Computed values

Within r2SCAN+rVV10, Li2PtSb in No. 216 (temperature: 1300, phases: crystal) is found to have a volume of the crystal at 1300 K, by ab initio dynamics of 16.99 Å³ per atom.
Within rev-vdW-DF2, tantalum(IV) selenide (TaSe2) in No. 187 is found to have a net moment of 0.00 μB per atom.
Sb2S in No. 164 was studied in r2SCAN+D4, where its net moment equals 0.00 μB per atom.
Within r²SCAN, the (1 0 0) Ca4Ir6O19 surface in No. 197 is found to have a surface energy of 0.98 J/m².
Within r²SCAN, the (0 0 1) ThIr2Si2 surface in No. 139 is found to have a surface energy of 1.75 J/m².
ThTi2O6 in C2/c was studied in HSE, where its calculated least direct gap equals 5.12 eV, its calculated band gap with spin-orbit coupling equals 4.93 eV, its density equals 6.48 g/cm³ and its energy above competing phases equals 10 meV/atom. In the lab, ThTi2O6 (C2/c) shows a density of 6.462 g/cm³ (α, single crystal, from lattice constants, X-ray).
Fe8Ga in No. 139 was studied in r²SCAN, where its energy of formation equals -0.04 eV per atom.
Within r²SCAN, the (1 0 0) A15 Nb3Pb surface in No. 223 is found to have an adsorption energy of whole CH4 in r2SCAN of -0.20 eV.
Within r²SCAN, a dilute Sr solute in YZr5N4 in C2/m is found to have a heat of solution of Sr of 1.96 eV, a heat of solution of Sr at saturation of 1.96 eV and a change of volume by one atom of Sr of 8.4 Å³.
Within r2SCAN+U+rVV10, Ca2TiWO6 in No. 14 is found to have a shear modulus of 87 GPa and a Young's modulus of 228 GPa.
the (1 2 1) Li3AuS2 surface in No. 72 was studied in r2SCAN+rVV10, where its ionization potential equals 4.66 eV.
Cs16SF15 in Fm-3m was studied in r²SCAN, where its volume equals 25.1 Å³ per atom.
Within r2SCAN+rVV10, RbAu2Sb2 in No. 12 is found to have a bulk modulus of 56 GPa.
pyrochlore Tb2Zr2O7 was studied in the study of doping limits (r2SCAN, against HSE06's band edges), where its n-type doping limit below the conduction-band bottom equals 0.70 eV.
Within HSE, ordered MgGe0.5Si0.5N2 in No. 31 is found to have a volume of 11.1 Å³ per atom.
Cd12Zn4TeSe15 in R3m was studied in HSE, where its calculated band gap equals 1.65 eV.
Within r²SCAN, CePdSn in P-62m is found to have a shear modulus of 42 GPa and a Young's modulus of 110 GPa.
Ag12Zn12In11NbSe36 in No. 8 was studied in r2SCAN+rVV10 (remark: the magnetic order is undecided), where its net moment equals 0.03 μB per atom.
Within LDA, the (112) surface of Hf2Si in I4/mcm is found to have a work function of 3.82 eV.
Within r²SCAN, NiIn2 in No. 139 is found to have a shear modulus of 50 GPa and a Young's modulus of 127 GPa.
thortveitite-type cadmium diarsenate in No. 12 was studied in r²SCAN, where its energy of formation equals -1.42 eV per atom.
Within r²SCAN, CuCdGaS3 in No. 20 is found to have a volume of 20.7 Å³ per atom.
Within r²SCAN, MnSn3 in P-1 (remark: the magnetic order is undecided) is found to have a largest atomic moment of 3.76 μB, a magnetisation of 0.00 T, a size of the spin polarisation at Fermi level of 0.00 % and a lead of parallel spins over the best other order of -2 meV per magnetic atom.
Within r²SCAN, Hf3O in No. 167 is found to have a density of 13.36 g/cm³, an energy above competing phases of 6 meV/atom, a cohesive energy of 6.94 eV/atom and a states at Fermi level of 0.25 per eV per atom.